Calculations on V2PdN in R-3m, #166 with GGA-PBEsol yield a density of states within about 0.2 eV of the Fermi level of 0.804 states/eV per atom, a mean Fermi velocity of 3.493 10⁵ m/s, a shear modulus (Hill average) of 102.0 GPa, a Young's modulus (Hill average) of 267.6 GPa, an elastic constant C11 of 403.8 GPa and an elastic constant C12 of 146.2 GPa.

With SCAN+rVV10, we obtain for Ta3In in P4/mmm, #123 a density of states within about 0.2 eV of the Fermi level of 0.519 states/eV per atom and a mean Fermi velocity of 3.918 10⁵ m/s.

Calculations on AgCuZn2 in P6_3/mmc, #194 (cell parameters taken from MgCuZn2) with DFT-LDA yield a density of states within about 0.2 eV of the Fermi level of 0.360 states/eV per atom.

Calculations on fcc Ca in Fm-3m, #225 ([111] axis strained uniaxially by +3%) with GW (G0W0@PBEsol) yield a density of states within about 0.2 eV of the Fermi level of 1.098 states/eV per atom and a mean Fermi velocity of 5.435 10⁵ m/s.